We ran DFT-PBEsol on InGa₅P₆ in P3m1 and found that its elastic constant C13 is 36.24 GPa, its elastic constant C33 is 181.1 GPa, its elastic constant C44 is 38.42 GPa, its Poisson's ratio (Hill average) is 0.254, its Vickers hardness (empirical estimate) is 7.176 GPa and its longitudinal speed of sound in a polycrystal is 5.791 km/s.
When GaBAsSb in R3m is calculated with DFT-PBE, the elastic constant C13 is 27.81 GPa, the elastic constant C33 is 175.6 GPa, the elastic constant C44 is 46.93 GPa, the Poisson's ratio (Hill average) is 0.201, the Vickers hardness (empirical estimate) is 8.361 GPa and the longitudinal speed of sound in a polycrystal is 5.206 km/s.
When ScYN₂ in P3m1 is calculated with DFT-PBE, the elastic constant C13 is 92.53 GPa, the elastic constant C33 is 170.8 GPa and the elastic constant C44 is 101.7 GPa.
When ordered Ta₀.₅Nb₀.₅C in P3̄m1 is calculated with DFT-PBE, the elastic constant C13 is 182.8 GPa, the elastic constant C33 is 640.0 GPa, the elastic constant C44 is 136.2 GPa, the Poisson's ratio (Hill average) is 0.261, the longitudinal speed of sound in a polycrystal is 7.001 km/s and the transverse speed of sound in a polycrystal is 3.982 km/s.
When ordered AlP₀.₅As₀.₅ in R3m is calculated with PBE+D3(BJ), the elastic constant C13 is 40.09 GPa, the elastic constant C33 is 158.4 GPa and the elastic constant C44 is 39.67 GPa.
When ScAlO3 (Pnma) is measured, the transverse speed of sound is 4.86 km/s (polycrystal, bulk density 4.15 g/cm3). When ScAlO3 (perovskite, Pnma) is measured, the longitudinal speed of sound is 10.08 km/s (isotropic aggregate value). We ran DFT-PBEsol on scandium aluminate (ScAlO₃) in R3m and found that its elastic constant C13 is 148.4 GPa, its elastic constant C33 is 306.4 GPa, its elastic constant C44 is 124.8 GPa, its Poisson's ratio (Hill average) is 0.296, its longitudinal speed of sound in a polycrystal is 9.335 km/s and its transverse speed of sound in a polycrystal is 5.022 km/s.
When LaYAl₂O₆ in P3̄m1 is calculated with DFT-PBEsol, the elastic constant C13 is 146.2 GPa, the elastic constant C33 is 271.5 GPa, the elastic constant C44 is 116.2 GPa, the Poisson's ratio (Hill average) is 0.330, the longitudinal speed of sound in a polycrystal is 7.122 km/s and the transverse speed of sound in a polycrystal is 3.588 km/s.
When FeMn2Ni in P4/mmm is calculated with DFT (LDA), the elastic constant C13 is 230.6 GPa, the elastic constant C33 is 502.6 GPa, the elastic constant C44 is 233.3 GPa, the Poisson's ratio (Hill average) is 0.267, the longitudinal speed of sound in a polycrystal is 7.704 km/s and the transverse speed of sound in a polycrystal is 4.347 km/s.